* FeLa2O6Sc (P4/mmm): DFT-PBE (remark: doubtful) maximum site-projected spin moment 2.209 μB